First-principles data

When C34H18O20Sr5 (space group No. 2) is calculated with HSE, the theoretical band gap of the monolayer is 4.86 eV.